Calculated properties

monoclinic hafnium oxide [P2₁/c], substitutional niobium on the hafnium site next to an oxygen vacancy defect, charge 0, spin 1/2, on the O site with 4 Hf at a mean 2.20 Å, about C1 symmetry, nucleus: Nb with 6 O at 2.04 to 2.24 Å, part of the defect and with the most spin / HSE / net spin within the atom's Voronoi cell: 0.806 electrons / l = 0 projected spin population in the atom's PAW sphere: 0.007 electrons / integrated p spin density inside the atomic PAW sphere: 0.008 electrons / atomic d spin population ρd (PAW sphere): 0.738 electrons